DFT results

Formula; Space group; System; Functional; Remark; Result; experiment
monoclinic barium strontium ruthenium oxide (Ba3SrRu2O9); C2/c; -; r2SCAN meta-GGA; -; "Pugh's ratio B/G 2.99; longitudinal sound velocity 4.78 km s⁻¹; transverse wave speed cT 2.30 km s⁻¹; mean sound velocity vm 2.58 km s⁻¹; Debye temperature θD 308 K; κ_min 0.84 W/m·K"; -
tetragonal strontium palladium arsenide (SrPd2As2); P4/nmm; -; HSE06 hybrid DFT; -; theoretical band gap Eg 0.0 eV; SrPd2As2 (ThCr2Si2 type, collapsed tetragonal, I4/mmm): band gap 0 eV (a metal, no gap)
tetragonal strontium palladium zinc silicide (Sr2Pd4ZnSi3); P-4m2; -; r2SCAN meta-GGA; metallic, and in good metals electrons carry most of the heat; "electronic thermal conductivity κe at room temperature estimated using the Wiedemann-Franz law 18 W/m·K; Pugh's ratio B/G 3.13; longitudinal sound velocity 4.68 km s⁻¹; transverse wave speed cT 2.22 km s⁻¹; mean sound velocity vm 2.49 km s⁻¹; Debye temperature θD 280 K; κ_min 0.72 W/m·K"; -
monoclinic strontium lutetium fluoride (SrLu2F8); C2/m; -; r2SCAN meta-GGA; -; "hull distance 10 meV per atom; cohesive energy (E_coh) 5.95 eV per atom; density 7.01 g/cc"; -
tetragonal Ba2Pt4CuZn3 intermetallic; P-4m2; -; r2SCAN meta-GGA; -; "abs(CQ) for Cu 1.86 MHz; position of the highest-frequency peak in the copper NQR spectrum 0.928 MHz"; -
orthorhombic LaAg3Zn2 intermetallic; Cmcm; -; r2SCAN meta-GGA; -; "bare intraband plasma frequency ħω_p 3.62 eV; minimum unscreened plasma energy over polarizations 3.28 eV; lowest bulk plasmon energy 9.79 eV; −Re(ε)/Im(ε) at a wavelength of 633 nm 0.50; absorptance averaged over the solar spectrum in the opaque limit 34 %; T_vis of a 10 nm film 27 %"; -
C10H10Cl2N6O2Zn; P21/m; -; r2SCAN+rVV10; -; "occupation n_3d per Zn atom 10; centre of gravity of the occupied Zn 3d states with respect to the top of the valence band -4.66 eV; occupation n_2p per C atom 2.5; centre of gravity of the occupied C 2p states with respect to the top of the valence band -5.39 eV; occupation n_2p per O atom 4.7; centre of gravity of the occupied O 2p states with respect to the top of the valence band -2.59 eV"; -
rhombohedral TiBe3 intermetallic; R-3m; -; r2SCAN meta-GGA; -; "occupation n_3d per Ti atom 2.7; centroid of the occupied Ti 3d PDOS (EF = 0) -1.45 eV"; -
triclinic lithium ditungstate; P-1; -; r2SCAN meta-GGA; -; "modulus of rigidity 29.8 GPa; modulus of elasticity 77.3 GPa; Poisson ratio (ν) 0.30; density 6.03 g/cc; K 61.9 GPa; universal elastic anisotropy index 1.6"; -
Ti2Mn2IrPtAl2; P-4m2; 193Ir Mössbauer spectrum; r2SCAN meta-GGA; -; isomer shift (IS) at the Ir site relative to Ir metal 1.16 mm/s; -
NaC3H2O3N3·H2O; P-1; -; r2SCAN+rVV10; -; incompressibility 31 GPa; -
orthorhombic strontium yttrium silver selenide (SrYAgSe3); Cmcm; -; HSE06 hybrid DFT; -; "theoretical lowest direct bandgap 2.41 eV; theoretical Eg^SOC 2.09 eV"; -
trigonal titanium molybdenum phosphide (TiMoP2); P-3m1; -; r2SCAN meta-GGA; -; "R(450 nm) 48 %; R(550 nm) 53 %; R(633 nm) 57 %; R(650 nm) 58 %"; -
monoclinic ordered RuSb0.5As1.5; Pm; -; r2SCAN meta-GGA; -; r2SCAN band gap without spin-orbit coupling 0.32 eV; -
triclinic C18H17Cl2NO5; P1; -; r2SCAN+rVV10; -; "nearest-neighbour bond length d(C–H) 1.08 Å; nearest-neighbour bond length d(C–O) 1.21 Å; nearest-neighbour bond length d(O–N) 1.23 Å; first-neighbor distance r(C–C) 1.38 Å; nearest-neighbour bond length d(C–Cl) 1.80 Å"; -
monoclinic HfTi6Mn2 intermetallic; C2/m; -; r2SCAN meta-GGA; -; "elastic constant C44 45.0 GPa; elastic constant C55 59.5 GPa; elastic constant C66 57.6 GPa; elastic constant C15 -16.7 GPa; elastic constant C25 1.1 GPa; elastic constant C35 11.4 GPa"; -
orthorhombic lanthanum copper gallium silicide (LaCuGa2Si); Imm2; -; r2SCAN meta-GGA; -; D(EF) 0.25 per eV per atom; -
tetragonal FeNi4 intermetallic; I4/m; -; r2SCAN meta-GGA; -; "elastic constant C11 319 GPa; elastic constant C12 142 GPa; elastic constant C13 173 GPa; elastic constant C33 280 GPa; elastic constant C44 138 GPa; elastic constant C66 95.1 GPa"; -
BaYPt; P4/nmm; -; r2SCAN meta-GGA; -; "Re(ε) at 633 nm -1.7; optical dielectric constant (imaginary part, 633 nm) 9.8"; -
monoclinic strontium cerium zirconium arsenide (Sr3Ce2ZrAs6); C2/m; -; r2SCAN+rVV10; -; formation energy from the elements -1.5 eV per atom; -
hP12-tungsten diboride; -; -; r2SCAN meta-GGA; -; "interband contribution to ε2 at 3 eV 14; interband contribution to ε2 at 5 eV 10"; -
rhombohedral Co2PdSn4 intermetallic; R-3m; -; r2SCAN meta-GGA; -; "abs(CQ) for Pd 177 MHz; position of the highest-frequency peak in the palladium NQR spectrum 53.0 MHz"; -
Ho2GeI2; R-3m; -; HSE06 hybrid DFT; 4f levels left out; theoretical lowest direct bandgap 0.95 eV; -
triclinic C12H28Cl2CuN4O10; P-1; -; r2SCAN+rVV10; -; "occupation n_2p per C atom 2.8; centre of gravity of the occupied C 2p states with respect to the top of the valence band -5.33 eV; occupation n_2p per O atom 4.7; centre of gravity of the occupied O 2p states with respect to the top of the valence band -4.42 eV; occupation n_3p per Cl atom 1.4; centre of gravity of the occupied Cl 3p states with respect to the top of the valence band -9.05 eV"; -